Simulation summary

formula; symmetry; functional; reflectance (450 nm) [%]; reflectance (550 nm) [%]; reflectance (633 nm) [%]; reflectance (650 nm) [%]
CuMgIn2Te4; I-42m; r²SCAN+rVV10; 28; 28; 28; 28
hexagonal Bi3Pr5; P63/mcm, no. 193; r²SCAN+rVV10; 44; 37; 40; 42